DFT results

Formula	Case	Method	Remark	Result
SiO₂ on strained Si₀.₇₅Ge₀.₂₅(001) lattice-matched in plane to Si	Si atom (bonded to 3 Si at 2.32 to 2.36 Å and 1 Ge at 2.39 Å; 3.8 Å from the defect's centre; 7.8 Å into the Si0.75Ge0.25 from the interface) at a Ge vacancy (charge -1; spin moment 1 μB; 7.7 Å into the Si0.75Ge0.25 from the interface) in a stack	PBEsol ΔSCF on HSE06 geometries	atoms' shifts narrowly missed their lab check; one small model of the interface; the alloy is an ordered stand-in; the mean of any spin-split line; the frozen core made Si's shifts 12% too large in test molecules	core-level Si 2p binding-energy shift (relative to the mean line inside the Si0.75Ge0.25 without the defect) -0.51 eV
4H-SiC(11̄00) with an overlayer of SiO₂	Si atom (bonded to 3 C at 1.89 to 1.97 Å and 1 Si at 2.59 Å; 1.9 Å from the defect's centre; 1.9 Å into the 4H-SiC from the interface) at a C vacancy (charge -2; 3.7 Å into the 4H-SiC from the interface) in a stack	PBEsol ΔSCF on HSE06 geometries	atoms' shifts narrowly missed their lab check; one small model of the interface; the frozen core made Si's shifts 12% too large in test molecules	core-level Si 2p binding-energy shift (relative to the mean line inside the 4H-SiC without the defect) -1.74 eV; initial-state part of the Si 2p shift (relative to the mean line inside the 4H-SiC without the defect) -1.45 eV; final-state (screening) part of the Si 2p shift (relative to the mean line inside the 4H-SiC without the defect) -0.29 eV
nitrided SiO₂/Si(001)	Si atom (bonded to 1 H at 1.52 Å, 1 O at 1.65 Å and 2 Si at 2.33 to 2.34 Å; bonded to the added H; 1.3 Å into the Si from the interface) at a regular Si-Si bond with added H and OH (charge 0; 1.0 Å into the Si from the interface) in a stack	PBEsol ΔSCF on HSE06 geometries	atoms' shifts narrowly missed their lab check; one small model of the interface; the frozen core made Si's shifts 12% too large in test molecules	core-level Si 2p binding-energy shift (relative to the same atom without the defect) 0.08 eV; initial-state part of the Si 2p shift (relative to the same atom without the defect) -0.11 eV; final-state (screening) part of the Si 2p shift (relative to the same atom without the defect) 0.19 eV